With PBEsol+D3, we obtain for BaSrPBr in R3m, rhombohedral a computed widest DOS gap near the Fermi level E_F of 1.683 eV and a computed E_LUMO − E_HOMO of 1.683 eV.

With GGA-PBEsol, we obtain for FeCo₅Pt₆ intermetallic in P4/mmm, tetragonal a ΔE_f of -0.09 eV atom⁻¹.

Calculations on the (11-20) surface of CuGeAsSe in R3m (3.9 Å film) with PET-OMat-S (machine-learned potential) yield an E_surf of 0.39 J/m2.

Calculations on the (100) surface of HfTiNi2Si2 in Pmn21 (5.5 Å film) with SevenNet-0 (machine-learned potential) yield an E_surf of 1.91 J/m2.

With AM05+U, we obtain for LaRhBN in P4/nmm, tetragonal a near-Fermi-level density of states (DOS, window half-width ≈ 0.4 eV) of 0.214 states/eV per atom.

With r²SCAN-L, we obtain for Zr₃Pd₅ intermetallic in P4/mmm, tetragonal a near-Fermi-level density of states (DOS, window half-width ≈ 0.2 eV) of 0.556 states/eV per atom.

With BEEF-vdW, we obtain for the strontium gold tin sulfide SrAu₂SnS₄ in I222, orthorhombic a ΔE_f of -0.78 eV atom⁻¹.

With r²SCAN, we obtain for Sb substituting for Se (site 4 of 6) in a sheet of Hf4ZrS4Se6 (8.33% Sb) (remark: doubtful) an E_vac − E_F of 5.62 eV.

With GGA-PBEsol, we obtain for an antimony substitutional on arsenic in vanadium palladium arsenide VPd₅As in P4/mmm, tetragonal (1 in 4) a substitution energy E_sub of 0.41 eV.

Calculations on K₃RbCd₂Cl₄Br₄ in Amm2, orthorhombic with r²SCAN yield a ΔE_f of -1.78 eV atom⁻¹.

Calculations on Au substituting for Li in LiLa2FeO6 in R-3 (1 in 4) with GGA-PBEsol (remark: not the ground state) yield a total spin moment per cell of 12 Bohr magnetons and a maximum local spin moment of 2.210 Bohr magnetons.

Calculations on the (10-10) surface of AlTiSiN in P63mc (7.4 Å film) with GGA-PBEsol (remark: doubtful: a label or description may not fit the structure that was computed) yield an E_vac − E_F of 3.85 eV.

Calculations on a sulfur substitutional on selenium (next to 3 As) in Sn₂As₂Se₅ in P-3m1, trigonal (1 in 20) with r²SCAN+rVV10 (remark: doubtful: the cells may differ in a second way, such as a distortion that only some of them made, so their differences needn't come from the stated change) yield a substitution energy E_sub of 0.07 eV.

With HSE, we obtain for the (010) facet of ScHf₂NiCu₂Al₃ in Amm2, orthorhombic (16.7 Å film) a near-Fermi-level density of states (DOS, window half-width ≈ 0.2 eV) of 0.461 states/eV per atom.

Calculations on a neutral lutetium antisite on the lanthanum site in lanthanum lutetium aluminum oxide LaLuAl₂O₆ in Imm2, orthorhombic (40-atom cell) with r²SCAN yield an average nearest-neighbor outward relaxation at the defect site of -0.045 Å and a maximum change in position of a host atom of 0.175 Å.

Calculations on an yttrium substitutional on hafnium in manganese hafnium fluoride MnHfF₆ in Fm-3m, cubic (1 in 4) with GGA-PBEsol yield a substitution energy E_sub of -0.08 eV.